Simulation summary

Q: What does PBE+U give for FeCu5O4 [Aea2, #41]?
A: The formation enthalpy is -0.7 eV per atom.

Q: What does PBE+U give for GdPt3In5Ga [Pmmn]?
A: The formation enthalpy is -0.5 eV per atom.